| Formula | System | Theory | Remark | Result |
|---|---|---|---|---|
| oxygen vacancy (V_O) in the vicinity of the β-Ga₂O₃(010)/amorphous SiO₂ interface | 0.8 Å into the β-Ga2O3 from interface 1, at a site bonded to 2 Ga + 1 Si | HSE06 | one site in one model; includes a wider rearrangement of the stack; this method missed its lab check | transition level above valence band of β-Ga2O3 (+2/0) 3.01 eV; transition level below conduction band of β-Ga2O3 (+2/0) 1.18 eV; transition level above valence band of amorphous SiO2 (+2/0) 3.54 eV; transition level below conduction band of amorphous SiO2 (+2/0) 3.93 eV |
| N on O's site with added H near the interface of amorphous Al2O3 on β-Ga2O3(-201) | 5.9 Å into the β-Ga2O3 from interface 1 | TASK | one site in one model; its depth differs with its charge; the same calculation in HSE06 missed its lab check | transition level above valence band of β-Ga2O3 (+1/0) 0.53 eV |